We ran DFT (PBEsol) on LiZr₄ in C2/m and found that its average volume per atom is 21 Å3/atom.
When LaFeSe3 in Pnma (spins ferromagnetic) is calculated with DFT (PBEsol), the magnetization M is 0.5 μB/atom.